First-principles data

* cubic antiperovskite NPSr3: r2SCAN+rVV10 mean Bader charge (Sr) 1.38 e, mean Bader charge (P) -2.11 e, mean Bader charge (N) -2.03 e